Calculated properties

We ran r²SCAN0 on YAlF6 [R-3] and found that its calculated direct band gap is 11.13 eV, its volumetric mass density is 3.29 g/cm³ and its ΔE vs. competing phases is 41 meV atom⁻¹. We ran r²SCAN+rVV10 on Mn₂RbPO [I4mm] and found that its calculated bandgap is 0.4 eV. We ran r²SCAN+rVV10 on GaIn₃Br₄ [Pmm2] and found that its volume per atom is 30 A^3/atom. When AuSr₂AgO₄ [C2/m] is calculated with HSE06, the magnetization M is 0.0 μ_B/atom.